DFT results

K2PbSeTe (P21/m), neutral Pb vacancy, 40-atom cell; DFT-LDA (remark: doubtful); net spin moment of the cell: 0.000 μB
WMo3Se7Te (P3m1), Bi substituting for W, 1 in 4; rVV10 (remark: doubtful: the moment doesn't fit the electron count, so bands are partly filled on this k-mesh); net spin moment of the cell: 0.556 μB; largest spin moment on one atom: 0.100 μB
Mg5CuO6 (C2/m), Au substituting for Cu, 1 in 4; r2SCAN+rVV10 (remark: doubtful: a missing or small moment may come from starting with too little spin, or none); net spin moment of the cell: 2 μB
NaAlSe2 (I-42d), P substituting for Se, 1 in 16; DFT (PBEsol); net spin moment of the cell: 1 μB; largest spin moment on one atom: 0.412 μB
GeCu2O4 (Fddd), W substituting for Ge, 1 in 4; mBJ; net spin moment of the cell: 0.059 μB; largest spin moment on one atom: 0.680 μB
Ga2MnWO8 (Cmmm), Sn substituting for Ga, 1 in 8; DFT (PBEsol) (remark: doubtful: the moment doesn't fit the electron count, so bands are partly filled on this k-mesh); net spin moment of the cell: 12.48 μB; largest spin moment on one atom: 2.576 μB
wolframite-type InVO4, Se substituting for In, 1 in 8; r2SCAN+rVV10; net spin moment of the cell: 1 μB; largest spin moment on one atom: 0.733 μB
Mg2Cd4HgSe7 (R3m), neutral Mg-site vacancy (site 2 of 2), 42-atom cell; r2SCAN+D4 (remark: doubtful: the moment doesn't fit the electron count, so bands are partly filled on this k-mesh); net spin moment of the cell: 1.598 μB; largest spin moment on one atom: 0.279 μB
pyrochlore Lu2Sn2O7, Sr substituting for Lu, 1 in 8; r2SCAN meta-GGA (remark: doubtful: the moment doesn't fit the electron count, so bands are partly filled on this k-mesh); net spin moment of the cell: 0.693 μB; largest spin moment on one atom: 0.042 μB
HgZn2S2Se (P3m1), Au substituting for Hg, 1 in 4; DFT (PBEsol) (remark: doubtful: the moment doesn't fit the electron count, so bands are partly filled on this k-mesh); net spin moment of the cell: 0.555 μB; largest spin moment on one atom: 0.119 μB
rock salt SnTe (Fm-3m), Mn substituting for Sn, 1 in 16; LC-ωPBE; net spin moment of the cell: 5 μB; largest spin moment on one atom: 4.706 μB
CuMoO4-III, Sb substituting for Cu, 1 in 4; Hartree-Fock (remark: not the ground state); net spin moment of the cell: 0.000 μB; largest spin moment on one atom: 0.846 μB
ordered K2.5Li0.5Sb (R-3m), Cd substituting for Li, 1 in 4; r2SCAN+rVV10 (remark: doubtful); net spin moment of the cell: 0.250 μB; largest spin moment on one atom: 0.019 μB
Mn2Cl2BrI (Cm), neutral Cl-site vacancy (site 1 of 2), 24-atom cell; vdW-DF-cx; net spin moment of the cell: 0.945 μB; largest spin moment on one atom: 4.496 μB
Cs3AgF4 (Immm), neutral Ag-site vacancy, 32-atom cell; DFT (PBEsol); net spin moment of the cell: 1 μB; largest spin moment on one atom: 0.323 μB
antiperovskite Ca3SnO (Pm-3m), Sb substituting for Sn, 1 in 8; N12 (remark: doubtful); net spin moment of the cell: 0.001 μB; largest spin moment on one atom: 0.000 μB